LDA run on SnTiO2 in R-3m finished: average Fermi velocity = 4.622 10⁵ m/s
r²SCAN run on hexagonal tin phosphide (SnP) in P6_3/mmc, relaxed from the NiAs structure type finished: average Fermi velocity = 10.96 10⁵ m/s
PBE+D3(BJ) run on orthorhombic indium antimonide (InSb) in Pmmn, -2.25% axial strain in the [100] direction (remark: doubtful) finished: average Fermi velocity = 10.39 10⁵ m/s
GGA-PBE run on hexagonal hafnium titanium nitride (HfTiN2) in P-6m2, -1% (11-20) biaxial strain (remark: doubtful) finished: average Fermi velocity = 4.288 10⁵ m/s
GGA-PBE run on L11 PtCu finished: average Fermi velocity = 7.351 10⁵ m/s, total energy with respect to the Cmmm structure = -69.89 meV per atom
GGA-PBE run on tetragonal W-Mo compound WMo3 in P4/mmm (remark: doubtful) finished: average Fermi velocity = 5.868 10⁵ m/s
LDA run on Ti2SiGe in P-6m2, -1.6% biaxial strain in the (0001) plane finished: average Fermi velocity = 2.828 10⁵ m/s, mean biaxial stress (tension positive) = -1.330 GPa
MS2 run on cubic Ni-Sc compound NiSc in Pm-3m, +3% biaxial strain parallel to (001), zero out-of-plane strain finished: average Fermi velocity = 5.971 10⁵ m/s